Computed values

According to r²SCAN with semicore states, a Ga atom (bonded to 4 O at 1.81 to 1.88 Å) in amorphous InGaZnO4 of low density (4.75 g/cm³) (defect-free, quenched sample 8) (remark: such values missed their lab check; a learned potential made the glass) has a quadrupole coupling C_Q of ⁷¹Ga of 20.0 MHz.
At the HSE06-D3(BJ)//r²SCAN+rVV10 level, the reaction AsH3 → AsH2* + H* (opening one of the surface's Si-Ge bonds) on Si0.5Ge0.5(100)-(2×1) with the dangling bond of each dimer atom saturated by one H (1.22 nm² periodic slab model) (remark: r2SCAN+rVV10 missed its lab check on barriers; one random arrangement of the alloy) shows an activation barrier (from the adsorbed state) of 1.76 eV and a transition-state energy (relative to the separated reactants) of 1.40 eV.
According to rev-vdW-DF2, CH3C(CH)CHC(CH)CH3(ads) → CH3C(C)CHC(CH)CH3(ads) + H(ads) on the Ru(10-15) surface (remark: not checked against measurements) has a reaction energy (each species adsorbed separately) of -0.78 eV.
According to binary-encounter-Bethe (BEB) theory on Hartree-Fock orbitals with an ωB97M-V threshold, gaseous InF2(NH2) (name: amidodifluoroindium) (remark: not checked against measurements) has a total electron-impact ionization cross section at 12 eV of 0.115 Å², a total electron-impact ionization cross section at 15 eV of 0.414 Å², a total electron-impact ionization cross section at 20 eV of 1.58 Å², a total electron-impact ionization cross section at 30 eV of 3.79 Å², a total electron-impact ionization cross section at 50 eV of 6.34 Å² and a total electron-impact ionization cross section at 70 eV of 7.36 Å².